Computed values

Q: What does r2SCAN+rVV10 give for ordered Mg$_{0.4}$Hg$_{0.2}$Cd$_{0.4}$Se in I$\bar{4}$m2, no. 119?
A: The density is 5.24 g/cm³, the energy above competing phases is 17 meV/atom and the cohesive energy is 2.96 eV/atom.

Q: What does r2SCAN meta-GGA give for Cu$_{4}$Hg$_{8}$Ga$_{3}$TaS$_{16}$ in I$\bar{4}$, no. 82?
A: The density is 6.42 g/cm³, the energy above competing phases is 86 meV/atom, the cohesive energy is 3.02 eV/atom and the states at Fermi level is 0.17 per eV per atom.